Simulation summary

With DFT (r2SCAN), we obtain for ScHfTaO6 (space group P42nm) (at 300 K) a lattice thermal conductivity within one 100 nm grain (a) of 6.3 W/(m K), a lattice thermal conductivity within one 100 nm grain (b) of 6.3 W/(m K) and a lattice thermal conductivity within one 100 nm grain (c) of 6.0 W/(m K).
With HSE06 + spin-orbit coupling, we obtain for electrons in CaF8HfLi2 (space group I-4, #82) (remark: The electrons are so heavy that they may hop rather than move in bands, which the calculation assumes) a highest power factor over relaxation time (300 K) of 2.7 ×10¹⁰ W/(m K² s), a highest power factor over relaxation time (600 K) of 1.6 ×10¹⁰ W/(m K² s) and a highest power factor over relaxation time (900 K) of 1.1 ×10¹⁰ W/(m K² s).
Calculations on Ir2Ni (space group Immm, #71) with DFT (r2SCAN) (remark: without LO-TO splitting) yield a top optical phonon of 218 cm⁻¹.
Calculations on alpha-Hg3S2Cl2 (space group I213) (at 300 K) with r²SCAN+rVV10 yield a median free path (heat carriers) of 29 nm, a median speed (heat carriers) of 1.1 km/s and a median lifetime (heat carriers) of 25 ps.
Calculations on electrons in Ag2In2S3Te (space group C2, #5) with HSE06 + spin-orbit coupling yield a Seebeck coefficient at 900 K (doping 1e+18 per cm³) of -397 μV/K, a Seebeck coefficient at 900 K (doping 1e+19 per cm³) of -209 μV/K and a Seebeck coefficient at 900 K (doping 1e+20 per cm³) of -75 μV/K.
With DFT (r2SCAN), we obtain for PtRuSb2Zr2 (space group I-42d, #122) (absolute temperature 600 K) a lattice thermal conductivity of 5.5 W/(m K), an isotopically pure lattice thermal conductivity of 5.6 W/(m K), a lattice thermal conductivity in 100 nm grains of 3.8 W/(m K), a lattice thermal diffusivity of 2.9 mm²/s, an isochoric heat capacity of 1.92 MJ/(m³ K) and a heat capacity weighted anharmonic linewidth percent of frequency of 0.82.
With DFT (r2SCAN), we obtain for cadmium monouranate (space group R-3m, #166) an electronic permittivity of 6.38, an ionic permittivity of 15.2, a refractive index of 2.53, a birefringence of 0.207, a reflectance below the gap of 0.187 and an electronic polarisability of 11.6 Å³ per formula unit.
With r²SCAN+rVV10, we obtain for AlBa2LaS5 (space group Cmc21, #36) a highest phonon frequency of 504 cm-1, a highest longitudinal phonon frequency at gamma of 504 cm-1, a mean phonon frequency of 185 cm-1, a Debye temperature of the mean phonon frequency of 355 K, a widest phonon gap of 54 cm-1 and a zero point energy of 34.4 meV/atom.